Simulation summary

ThCr2Si2-type SrPd2Sb2 in I4/mmm, neutral Pd vacancy, Pd-rich | r²SCAN | unrelaxed E_form 0.85 eV | ΔM_net 0.0 Bohr magnetons